Calculated properties

[DFT (PBEsol)] cubic zirconium nitride (Fm-3m), randomly distributed substitutional H on N sites, c = 12.0/100 per lattice site, or 24% relative to N sites only: shortest distance from H to the nearest H = 3.18 Å, shortest distance from H to the nearest N = 3.16 Å, shortest distance from H to the nearest Zr = 2.19 Å, shortest distance from N to the nearest N = 3.17 Å, shortest distance from N to the nearest Zr = 2.19 Å, shortest distance from Zr to the nearest Zr = 3.09 Å